compound; space group; functional; total magnetic moment per atom [Bohr magnetons per atom]
Rb₂MnSnS₄; I4̄2m, no. 121; AM05; 0.00